Computed values

With DFT (PBEsol), we obtain for YInSc5N7 in Cm, monoclinic ((001) plane strained biaxially by +1%) an energy relative to the unstrained cell of 2.895 meV/atom and a mean in-plane stress, positive in tension of 4.035 GPa.
Calculations on Ni3Sn2Bi2 in C2/m (-3% biaxial strain in the (010) plane, other dimensions held) with PET-OMat-S (machine-learned potential) yield an energy relative to the unstrained cell of 21.01 meV/atom and a mean in-plane stress, positive in tension of -6.216 GPa.
Calculations on In6GaP5As2 in I4mm (+0.8% biaxial strain in the (001) plane) with r2SCAN meta-GGA yield an energy relative to the unstrained cell of 0.847 meV/atom and a mean in-plane stress, positive in tension of 0.790 GPa.
With REBO (force field), we obtain for a freestanding sheet of molybdenum disulfide (MoS2) (both in-plane lattice constants changed by +0.5%) an energy relative to the unstrained cell of 0.897 meV/atom and a mean in-plane stress, positive in tension of 0.983 N/m.
With r2SCAN meta-GGA, we obtain for Ge3Si7 in Imm2, orthorhombic ((001) plane strained biaxially by +3%) an energy relative to the unstrained cell of 19.04 meV/atom and a mean in-plane stress, positive in tension of 4.684 GPa.
With revPBE+D3(BJ), we obtain for B2 AuMg in Pm-3m (+3.6% uniaxial strain along [001]) (remark: doubtful) an energy relative to the unstrained cell of 2.181 meV/atom.
With MACE-MPA-0 (machine-learned potential), we obtain for Li4Mg2PbSn in R-3m, rhombohedral (+3% [0001] uniaxial strain) an energy relative to the unstrained cell of 3.533 meV/atom and a uniaxial stress, positive in tension of 1.877 GPa.
Calculations on SiGe in R-3m, rhombohedral (+2% uniaxial deformation along [11-20], cell otherwise fixed) with PET-OMat-S (machine-learned potential) yield an energy relative to the unstrained cell of 4.007 meV/atom and a uniaxial stress, positive in tension of 2.875 GPa.
With MACE-MPA-0 (machine-learned potential), we obtain for W2VCrN4 in Pmm2, orthorhombic (-1% [100] uniaxial strain) an energy relative to the unstrained cell of 1.308 meV/atom and a uniaxial stress, positive in tension of -4.544 GPa.
With DFT (PBEsol), we obtain for Ga3Al3N5P in Cm, monoclinic ((001) plane strained biaxially by -1.5%) an energy relative to the unstrained cell of 5.225 meV/atom and a mean in-plane stress, positive in tension of -4.543 GPa.
With MACE-MPA-0 (machine-learned potential), we obtain for tetragonal lead titanate in P4mm, tetragonal ((110) plane strained biaxially by +1%) an energy relative to the unstrained cell of 1.487 meV/atom and a mean in-plane stress, positive in tension of 1.631 GPa.
Calculations on HfTiS4 in P-3m1 (-2% biaxial strain in the (0001) plane) with DFT-LDA yield an energy relative to the unstrained cell of 9.082 meV/atom and a mean in-plane stress, positive in tension of -3.584 GPa.
With SevenNet-l3i5 (machine-learned potential), we obtain for B2 MnAu in Pm-3m (-3% biaxial strain in the (111) plane) an energy relative to the unstrained cell of 16.57 meV/atom and a mean in-plane stress, positive in tension of -5.131 GPa.
With DFT (PBEsol), we obtain for α-Si3N4 in P31c (-0.5% uniaxial strain along [0001]) an energy relative to the unstrained cell of 0.338 meV/atom and a uniaxial stress, positive in tension of -1.931 GPa.
Calculations on LaPbAlNbO6 in F-43m (+2% biaxial strain in the (111) plane, other dimensions held) with PET-OMat-S (machine-learned potential) yield an energy relative to the unstrained cell of 8.371 meV/atom and a mean in-plane stress, positive in tension of 5.160 GPa.
With MACE-MPA-0 (machine-learned potential), we obtain for O2-lithium cobalt oxide ((0001) plane strained biaxially by -2.25%) an energy relative to the unstrained cell of 11.42 meV/atom and a mean in-plane stress, positive in tension of -9.798 GPa.